Crystal; Symmetry; Case; Method; Remark; Result
Ba₂TlNbO₆; R3̄; under uniaxial strain of -0.8% in the [0001] direction; r²SCAN; -; atomic volume 14.9 A^3/atom
Ti₃C₂As; P6₃/mmc; (101̄0) biaxial strain, ε = -3%; OFR2; -; density of states N(E) averaged over approximately EF ± 0.4 eV 0.370 states/eV per atom
C₁₀H₁₂N₂O₈S₂; P1̄; at a pressure of 0.5 GPa; r2SCAN+D3(BJ); -; lowest Γ-point phonon frequency excluding acoustic modes (imaginary reported as negative) 58.49 cm-1
NbPt; R3̄m; -; rSCAN; doubtful: it includes the strain energy of another functional's geometry; ΔE relative to Pmma 305.1 meV atom⁻¹
Ti₃WCoAl₅; P4mm; -; EAM (force field); doubtful: it relaxed to a cell whose proportions differ from the given one's by over 8%; "single-crystal elastic constant C44 35.30 GPa; νH 0.346; longitudinal sound speed in the polycrystalline material 4.946 km s⁻¹; vt (polycrystal) 2.402 km s⁻¹; elastic-constant Debye temperature TD 314.6 K"
CrAsSe; Pca2₁; parallel (FM) spin order; GGA-PBEsol; -; largest single-site spin moment (m_max) 2.888 μB
YNi₄Cd; F4̄3m; -; GGA-PBEsol; -; density of states N(E) averaged over approximately EF ± 0.2 eV 0.748 states/eV per atom
ordered Rb₂Zr₀.₅Ti₀.₅As₂; I222; lattice fixed to that of Rb₄ZrTiSb₄; r²SCAN; -; "G_VRH 5.85 GPa; Hill-averaged Young's modulus 12.74 GPa; νH 0.088; longitudinal sound speed in the polycrystalline material 2.061 km s⁻¹; vt (polycrystal) 1.386 km s⁻¹"
MgBeZn2S4; I-42m; -; N12-SX; -; theoretical bandgap energy 4.39 eV
Y5P4Sb; R-3m; -; GGA-PBEsol; -; atomic volume 23.2 A^3/atom
MnPd₆In; I4mm; -; r²SCAN; -; net spin moment 0.63 Bohr magnetons per atom
ZrSi2; Cmcm; +0.75% uniaxial strain along [100]; r²SCAN; doubtful: the k-mesh, or the interpolation on it, may be too coarse; density of states N(E) averaged over approximately EF ± 0.2 eV 0.240 states/eV per atom
BaMn₂Ge₂; I4/mmm; (001) biaxial strain, ε = -2%; GGA-PBEsol; -; strain component in the direction normal to (001) 2.949 %
Ru₇Al; Fm3̄m; shear strain of +2.25% between the [110] and [001] directions; GGA-PBEsol; -; τ 4.205 GPa
La₃Cr₂N₆; I4/mmm; AFM, alternating (110) planes; GGA-PBEsol; -; atomic volume 13.0 A^3/atom
ordered Zn₀.₅Hg₀.₅S; P2₁/m; -; rev-vdW-DF2; -; incompressibility 18 GPa
Al₅N₂PAs₂; R3m; ordered, space group R3m, 10% unlike pairs; r²SCAN; -; formation energy from the elements -0.65 eV per atom
MoCo₂Ni; I4/mmm; -; r²SCAN; -; theoretical bandgap energy 0.00 eV
AgMnS₂; P6₃/mmc; lattice fixed to that of AgNiS₂; v2-sregTM; doubtful; density of states N(E) averaged over approximately EF ± 0.2 eV 0.385 states/eV per atom
V8Ta; I4/mmm; +1.5% biaxial strain in the (001) plane; GGA-PBEsol; -; "density of states N(E) averaged over approximately EF ± 0.2 eV 1.646 states/eV per atom; E_strain 5.038 meV atom⁻¹; average in-plane stress (σxx + σyy)/2 (tensile > 0) 4.060 GPa"
NbWCr₂; Fm3̄m; -; mBEEF; -; "density of states N(E) averaged over approximately EF ± 0.2 eV 0.674 states/eV per atom; mean magnitude of the group velocity on the Fermi surface 5.097 10⁵ m/s"
MnRh₂S₄; Fd3̄m; -; LDA (VWN); -; largest single-site spin moment (m_max) 3.803 μB
Ca₂TaIr₄Si₃; P4̄m2; -; GGA-PBEsol; -; atomic volume 17.3 A^3/atom
B11 TiCu; -; shear strain of +2.25% between the [001] and [100] directions; r²SCAN; -; "average nearest-neighbor distance ⟨dNN⟩ 2.559 Å; shortest bond length from Cu to its first coordination sphere 2.516 Å; first-shell Cu bond distance (max.) 2.718 Å"